Simulation summary

Cu (space group Fm-3m), under a constant hydrostatic tension of 2 GPa, in tension along [100], other stresses relaxed, stress and strain counted from the hydrostatic state / r2SCAN (remark: past the first instability in r2SCAN) / volumetric strain at a tensile strain of 12.5%: 4.1 % / volumetric strain at a tensile strain of 15%: 5.5 % / volumetric strain at a tensile strain of 17.5%: 6.9 % / volumetric strain at a tensile strain of 20%: 8.4 % / volumetric strain at a tensile strain of 22.5%: 10.0 % / volumetric strain at a tensile strain of 25%: 11.7 %
amorphous Si₃N₄ slab bearing 4.3 NH₂ and 4.3 NH per square nanometer of surface, etch step (*N)3Si(NH2) + H2O(g) → (*N)3Si(OH) + NH3(g) (H2O replacing NH2), reaction site: Si, initial bonds to N: 1.73, 1.73, 1.79 and 1.79 Å, bond broken: 1.73 Å, cell area: 1.16 nm² / HSE06-D3(BJ)//r2SCAN+rVV10 (remark: not checked against measurements; one patch of a glass that a learned potential made; one site of one small amorphous model; the surface is metastable, as it has a lower form) / energy of adsorption before reaction (negative = favourable): -0.77 eV
gas-phase dissociation Ru(Me-amd)2(CO)2 → Ru(Me-amd)(CO)2 + Me-amd, Me-amd: N,N'-dimethylacetamidinato / ωB97M-V//ωB97X-D3(BJ) (remark: not checked against measurements) / BDE at 0 K: 3.08 eV
CH4 adsorbed on Al/Sc-terminated Al3Sc(111) / rev-vdW-DF2 (remark: this method missed its lab check on binding energies) / G_ads (harmonic), 10 Pa, 200 °C: 0.68 eV / G_ads (harmonic), 10 Pa, 300 °C: 0.84 eV / G_ads (harmonic), 10 Pa, 400 °C: 1.01 eV
(110)-oriented SrTiO₃/BaZrO₃ perovskite superlattice, 1 and 1 cation planes in turn, stress-free, space group Fmm2, pseudocubic axes a ≤ b, single domain at 0 K and fixed strain / PBEsol (remark: the same calculation in r2SCAN+rVV10 missed its lab check; the cell is polar, so this may be a frozen ferroelectric's response; omits the quantum motion that keeps real SrTiO3 non-polar) / avg. static dielectric constant κ: 52.6 / static k value (out of plane): 63.0 / static dielectric constant along a: 62.8 / εb(0): 62.8 / static permittivity εc: 32.0
interstitial H in amorphous In-Ga-Zn-O with an In:Ga:Zn atomic ratio of 10:1:1, sample #5, 177 atoms / r2SCAN + transition-state theory (remark: a learned potential made the glass; not checked against measurements) / proton/deuteron diffusivity ratio (100 °C): 1.1 / proton/deuteron diffusivity ratio (200 °C): 1.2 / proton/deuteron diffusivity ratio (300 °C): 1.2 / proton/deuteron diffusivity ratio (400 °C): 1.3
gaseous TiCl3(OMe)⁺, doublet, cation of: trichloro(methoxo)titanium / ωB97X-D3(BJ) / Ti Hirshfeld charge: 0.65 e / least positive chlorine partial atomic charge (Hirshfeld): -0.01 e / most positive Hirshfeld charge on a single Cl atom: 0.13 e / methoxo ligand charge (Hirshfeld): 0.11 e / spin population (Hirshfeld) of the titanium atom: -0.02 / lowest Hirshfeld spin population (Nα − Nβ) on one Cl atom: 0.01
wurtzite GaN with Sc on 50% of the cation sites, with the dopants filling whole columns along c, stress-free, Ga24Sc24N48 cell, uniform polarization reversal through the layered hexagonal structure / r2SCAN (remark: the same calculation in r2SCAN+rVV10 missed its lab check; real films switch at far lower fields) / Ec (intrinsic, max. path slope, forward): 11.9 MV/cm / intrinsic Ec from the steepest slope of the path (backward): 12.0 MV/cm
Al2Y (space group Fd-3m), Y on Al's site paired with interstitial Al, lowest such form found / r2SCAN + dilute-defect thermodynamics with r2SCAN vibrations (remark: not checked against measurements) / log10 of the equilibrium defect concentration per lattice site at 400 °C in the stoichiometric crystal: -33.4 / log10 ceq (per lattice site) at 400 °C, Al-rich by 0.2 at.%: -39.9 / log10 ceq (per lattice site) at 400 °C, Y-rich by 0.2 at.%: -26.3
gas-phase reaction Co(CH2CHCH2)(CO)3 → Co(CO)3 + CH2CHCH2 / a collision-limit estimate on ωB97M-V//PBE0-D3(BJ) with Lindemann falloff (remark: not checked against measurements; unsure, as CCSD(T) disagrees) / log₁₀ kub (s⁻¹), upper bound at T = 300 °C and p(N₂) = 100 Pa: 1.0
metal–ligand bond cleavage on Ru(10-15) (Ru(cyclo[CCHCHCHCHCH])(chd)* → Ru(chd)* + cyclo[CCHCHCHCHCH]*), chd: 1,3-cyclohexadiene / harmonic transition-state theory on rev-vdW-DF2 (remark: this method missed its lab check on barriers) / log10 k_fwd (s⁻¹) at 200 °C: -2.5 / log10 k_fwd (s⁻¹) at 300 °C: 0.2 / log10 k_fwd (s⁻¹) at 400 °C: 2.1 / log10 of the reverse reaction rate per site in s⁻¹ at unit coverages and 300 °C: -2.1
bare Ta(110) versus amorphous SiO2 with 4.1 OH per nm², initial uptake of MoOCl4 with no inhibitor, precursor at 10 Pa / transition-state theory on r2SCAN+rVV10 (no better than guessing on published processes) (remark: this method missed its lab check on sticking probabilities; first steps on ideal surfaces, not a film's selectivity; one patch of a glass that a learned potential made; the slab has a lower form; this approach missed its lab check on selectivity; uptake on Ta(110) may be too high) / base-10 logarithm of the uptake rate on Ta(110) relative to SiO₂ at 250 °C: 1.2 / base-10 logarithm of the uptake rate on Ta(110) relative to SiO₂ at 400 °C: 1.8 / base-10 logarithm of the uptake rate on Ta(110) relative to SiO₂ at 550 °C: 2.3
the gas-phase ligand exchange MoI4 + Al(CH3)2Cl → MoClI3 + Al(CH3)2I / ωB97X-D3(BJ) / Mo-Cl distance (new bond, first product): 2.22 angstrom / Mo–Cl Mayer bond order in the first product (new bond): 1.13 / Hirshfeld charge of Mo in the first product: 0.41 e / length of the new aluminum–iodine bond in the second reaction product: 2.47 angstrom / Mayer's bond order for the new aluminum-iodine bond in the second-listed product: 1.13 / q(Al) (Hirshfeld, second product): 0.53 e
B19 WIr (space group Pmma) / RPBE (remark: not checked against measurements) / electron-phonon coupling strength λ: 0.464 / a-axis transport EPC constant: 0.473 / electron–phonon transport coupling parameter λtr for current along b: 0.500 / λtr along the c axis: 0.390 / logarithmically averaged phonon energy ħω_log: 16.3 meV
clean W(110), reaction Mo(CO)6 → Mo(CO)5* + CO* at a full inhibitor layer of butanal (bound by butanal → C4H7O* + ½ H2; 4.0 per nm²), less one molecule per cell,, 10 Pa gas pressure, 1.48 nm² cell / transition-state theory on optB88-vdW//r2SCAN+rVV10 (remark: not checked against measurements; an upper limit; with estimated vibrations) / base-10 logarithm of the per-site net rate in s⁻¹ at 150 °C, assuming no competing reactions: 4.2 / base-10 logarithm of the per-site net rate in s⁻¹ at 250 °C, assuming no competing reactions: 4.2 / base-10 logarithm of the per-site net rate in s⁻¹ at 350 °C, assuming no competing reactions: 4.1
L12 ScPd3 (space group Pm-3m) / r2SCAN + Boltzmann transport (remark: this method missed its lab check) / phonon-limited electron mean free path at 295 K, calculated as ρλ divided by the phonon-limited resistivity: 10.7 nm / current-weighted electron mean free path at 295 K: 15.7 nm
bare Rh(111), C atom (bonded to 3 H and N; one of 8 alike) of intact adsorbed Zr(NMe2)4, coverage 1.01 per nm² / RPBE ΔSCF on r2SCAN+rVV10 geometries (remark: its lab check passed, but had no case like this) / BE(C 1s) relative to the Fermi edge with single-line experimental calibration: 285.33 eV
non-crystalline Ga₂O₃, O atom (bonded to 3 Ga; to 4 Ga without the defect; 3.96 Å from the defect) at an O vacancy holding one H (charge -1; as H on metal; the missing O was bonded to 3 Ga; nearest metals Ga at 1.1 Å, Ga at 1.6 Å, Ga at 2.5 Å, Ga at 3.1 Å and Ga at 3.4 Å) / r2SCAN (remark: such values missed their lab check; a learned potential made the glass; metals trap two of the electrons, and in HSE06 such forms are almost never as stable as charge +1) / ¹⁷O quadrupolar coupling constant C_Q: 3.41 MHz / EFG asymmetry parameter η: 0.88
the reaction Co(acac)* → Co(CH3C(O)CHC(CH2)O)* + H* on Si-terminated CoSi2(111), acac: acetylacetonate / harmonic transition-state theory on optB88-vdW//rev-vdW-DF2 (remark: the same calculation in rev-vdW-DF2 missed its lab check on barriers) / log10 k_fwd (s⁻¹) at 200 °C: 2.7 / log10 k_fwd (s⁻¹) at 300 °C: 4.4 / log10 k_fwd (s⁻¹) at 400 °C: 5.7 / log10 of the reverse reaction rate per site in s⁻¹ at unit coverages and 300 °C: 2.2
clean Mo(110), ordered monolayer of the amine C6H7N (R-NH2 → RNH2*, R = phenyl), molecular coverage 4.09 nm⁻², 2 per periodic cell / rev-vdW-DF2 (remark: this kind of calculation missed its lab check; such tilts were far too large) / mean tilt angle θ of the tails relative to the surface normal: 56.5 °
a free-standing (111) film of 5 cation layers cut from polar orthorhombic (Pca21) Hf0.5Zr0.5O2, polar axis c, Hf and Zr in alternate planes, at -3% biaxial strain, bare, faces named by its polarization as cut / r2SCAN+rVV10 (remark: not checked against measurements; the film left that phase as it relaxed, and what it became depends on the search) / mean QTAIM charge of the cations in cation plane 1 from the surface at the positive end of the polarization: 2.67 e / mean QTAIM charge of the cations in cation plane 2 from the surface at the positive end of the polarization: 2.68 e / mean QTAIM charge of the cations in cation plane 3 from the surface at the positive end of the polarization: 2.68 e / mean QTAIM charge of the cations in cation plane 4 from the surface at the positive end of the polarization: 2.68 e / mean QTAIM charge of the cations in cation plane 5 from the surface at the positive end of the polarization: 2.67 e
dipolar dissociation (DD) channel e⁻ + TiClI → I⁻ + [TiCl]⁺ + e⁻ (gas phase) / B2GP-PLYP-D3(BJ)//ωB97X-D3(BJ) (remark: not checked against measurements) / reaction threshold energy from thermochemistry at 0 K: 7.75 eV
*CH₃NC(CH₂)N → *CH₂CN + *CH₃N on the Al-terminated (100) facet of RuAl / harmonic transition-state theory on RPBE//rev-vdW-DF2 / log10 k_fwd (s⁻¹) at 200 °C: 1.8 / log10 k_fwd (s⁻¹) at 300 °C: 3.9 / log10 k_fwd (s⁻¹) at 400 °C: 5.4 / log10 of the reverse reaction rate per site in s⁻¹ at unit coverages and 300 °C: 10.9
Pca2₁ Hf₀.₅Zr₀.₅O₂ with 3.12% Ca on cation sites, compensated by vacancies on 1.56% of O sites, (001) epitaxial film, biaxial strain of 0%, alloy modelled by one Zr₁₆Hf₁₅CaO₆₃ SQS, spatially uniform switching by oxygen transit through the metal planes, via Pbcm / HSE06 on r2SCAN+rVV10 geometries (remark: not checked against measurements) / switching barrier Eb: 181.4 meV per formula unit
Ti(HF)(NH)F* dissociation into Ti(NH)F* and HF* on the N/Ti-terminated TiN(100) surface / r2SCAN+rVV10//rev-vdW-DF2 (remark: the same calculation in rev-vdW-DF2 missed its lab check; freeing the products takes more than this barrier; a reactant or product has no intact minimum) / activation energy from the adsorbed reactant: 0.25 eV
polar orthorhombic (Pca21) ZrO₂ with C on 3.12% of the cation sites, σ = 0, single SQS configuration, Zr₃₁CO₆₄ / LDA (remark: not checked against measurements) / arithmetic mean of the Voigt and Reuss bulk moduli: 217 GPa / shear modulus (Voigt–Reuss–Hill average): 102 GPa
reaction of the SiO₂ model cluster Si(OH)₂F-OSiH₃ with two molecules of HF in water that breaks the Si–O bond, 3 additional explicit water molecules, 1 M preassociated etchant, associative pathway / LC-ωPBE-D3(BJ)/SMD//B3LYP-D4 (remark: this method missed its lab check) / Gibbs free energy change from the separated reactants to the product complex at 25 °C: 10.7 kJ mol⁻¹
amorphous InGaZnO₄ with a low mass density of 4.75 g cm⁻³, Ga atom (with a share of the trapped electrons; neighbours O at 1.84, 1.87 and 1.90 Å; nearest metal In at 2.61 Å; 1.88 Å from the defect) at an O vacancy (charge 0; the missing O was bonded to 2 In and 1 Ga; nearest metals In at 1.5 Å, Ga at 1.9 Å, Zn at 3.0 Å, In at 3.1 Å and Ga at 3.4 Å) / r2SCAN (remark: such values missed their lab check; a learned potential made the glass; includes a lasting rearrangement of the glass) / ⁷¹Ga quadrupole coupling constant (C_Q): 10.1 MHz / EFG asymmetry parameter η: 0.70
gas-phase reaction MoOF4 + Si(CH3)(OSiH3)3 → MoO(CH3)F3 + SiF(OSiH3)3, second reactant: a molecular model of a methyl; surface modeled: a low-k organosilicate / ωB97M-V//ωB97X-D3(BJ) (ωB97X-V for some structures) (remark: another of the model's groups binds in the highest saddle, which may lie too low) / Eckart tunneling correction factor for the highest transition state at 100 °C: 1 / Eckart tunneling correction factor for the highest transition state at 200 °C: 1 / Eckart tunneling correction factor for the highest transition state at 300 °C: 1 / Eckart tunneling correction factor for the highest transition state at 400 °C: 1
HfF₄ in the amorphous phase, reaction Hf* + 4 F* + 2 HI(g) → Hf vacancy + HfF2I2(g) + 2 HF(g) at a top Hf atom (originally bonded to 6 F), 1.39 nm² supercell / r2SCAN+rVV10 (remark: this method missed its lab check on which materials etch; one site of one small amorphous model) / ΔE_overall per atom removed: 3.64 eV
zinc-blende GeSi (space group F-43m), Co on Ge's site, ordered model, charge -1 / r2SCAN (remark: rough, as its electronic state depends on the k-points; rough, as its distortion may be an artifact of one k-point) / smallest eigenvalue of the on-site force-constant matrix of Co: 12.6 eV/Å² / on-site IFC of Co (intermediate axis): 13.3 eV/Å² / on-site force constant of Co along the stiffest direction: 20.1 eV/Å²
amorphous Al₂O₃ with 7.2 OH/nm², reaction W(CO)6 → W(CO)5* + CO at a full inhibitor layer of aniline (bound by aniline + OH* → C6H6N* + H2O; 4.5 per nm²), surface cell area 1.11 nm² / rev-vdW-DF2//r2SCAN+rVV10 (remark: not checked against measurements; from a constrained structure, not a true saddle; one patch of a glass that a learned potential made; the slab has a lower form) / ΔETS (vs. separated reactants): 7.10 eV / Ea from the adsorbed state: 7.41 eV / transition-state energy difference between the inhibited and uninhibited surfaces (inhibited − uninhibited, each at its best site): 6.42 eV